Crystal & Symmetry & System & Theory & Remark & Result \\
\hline
zinc-blende InP & F-43m & +0.75% uniaxial strain along [110] & GFN1-xTB (tight binding) & - & strain energy 0.332 meV per atom; longitudinal stress in uniaxial tension (+) or compression (−) 0.540 GPa \\
rhombohedral Ni$_2$H & R-3m & -1% uniaxial strain parallel to [0001] & PET-OMat-S (machine-learned potential) & - & strain energy 0.570 meV per atom; longitudinal stress in uniaxial tension (+) or compression (−) -2.282 GPa \\
L12 TaCo$_3$ & Pm-3m & ε$_{biax}$ = +3% in the (111) plane & PBEsol & doubtful & strain energy 34.42 meV per atom \\
magnetite (Fe$_3$O$_4$) & Fd-3m & ε$_{biax}$ = +1.2% in the (001) plane & SevenNet-0 (machine-learned potential) & not the ground state & strain energy 1.223 meV per atom; average in-plane normal stress (+ tensile, − compressive) 1.468 GPa \\